Computed values

Formula	Symmetry	Theory	Result
monoclinic La2Co2Ga2N	C2/m	r2SCAN	resistivity × MFP, worst axis 128 ×10⁻¹⁶ Ω m²
cubic Tm3Ir4Ge13	Pm-3n	r2SCAN	Fermi-level DOS projected onto Tm 5d orbitals (per eV per Tm atom) 0.31; Fermi-level DOS projected onto Ir 5d orbitals (per eV per Ir atom) 0.23; Fermi-level DOS projected onto Ge 4s orbitals (per eV per Ge atom) 0.046; Fermi-level DOS projected onto Ge 4p orbitals (per eV per Ge atom) 0.28